1. a Ge dangling bond (backed by three Ge) near the interface of Al2O3 on Ge(001), 0.5 Å into the Ge from interface 2, the lower (001) face of Ge against Al2O3: HSE06 hybrid DFT (remark: one site in one model; this method missed its lab check) isotropic part of the 73Ge hyperfine tensor at the atom with the largest spin, charge state 0 -263.5 MHz